First-principles data

Task: estimate the DFT-r2SCAN result for Zn3Ti2Zr4C3 [C2/c].
Answer: Zr 4d partial density of states at the Fermi level per eV per Zr atom 0.64, Ti 3d partial density of states at the Fermi level per eV per Ti atom 1.04, Zn 3d partial density of states at the Fermi level per eV per Zn atom 0.014 and C 2p partial density of states at the Fermi level per eV per C atom 0.11

Task: estimate the r²SCAN+rVV10 result for HfS2Cl2 [C2/m].
Answer: in-plane electron mass 2.3 mₑ, electron effective mass for density of states calculations 2.9 mₑ, conduction-band effective DOS at 300 K 1.2e+20 per cm³, gap to the next-higher conduction band 0.31 eV, hole effective mass 2.2 mₑ and in-plane mh* 4.0 mₑ

Task: estimate the DFT-r2SCAN result for V4AmY3O16 [C222].
Answer: electron band mass 42.00 mₑ

Q: What does r²SCAN+rVV10 give for FeGeOSe [Pca21]?
A: The Néel temperature is 166 K, the magnetic transition temperature from mean-field theory (MFT) is 376 K, the Curie-Weiss temperature θCW is -3.1 K, the magnon band width is 68 meV and the maximum spin-wave velocity is 11 km s⁻¹.